## Cd2STe (space group P-4m2, no. 115)
PBE+D3 results
isotropic shear modulus μ (Hill approximation): 13.02 GPa
E_Hill: 35.80 GPa
elastic tensor component C11: 72.76 GPa
elastic tensor component C12: 29.67 GPa
elastic tensor component C13: 42.17 GPa

## O4RuTa (space group Cmmm, no. 65)
SevenNet-l3i5 (machine-learned potential) results
isotropic shear modulus μ (Hill approximation): 75.63 GPa
E_Hill: 206.2 GPa

## B2 TiZn
PBEsol results
isotropic shear modulus μ (Hill approximation): 56.17 GPa
E_Hill: 146.8 GPa
elastic tensor component C11: 153.6 GPa
elastic tensor component C12: 113.5 GPa
elastic tensor component C44: 108.6 GPa
Poisson's ratio (Voigt–Reuss–Hill average): 0.307

## WRu3 (space group Pm-3m), on the lattice of NbRu3
PET-OMat-S (machine-learned potential) results
isotropic shear modulus μ (Hill approximation): 142.8 GPa
E_Hill: 361.5 GPa
elastic tensor component C11: 377.5 GPa
elastic tensor component C12: 197.2 GPa
elastic tensor component C44: 194.3 GPa
Poisson's ratio (Voigt–Reuss–Hill average): 0.266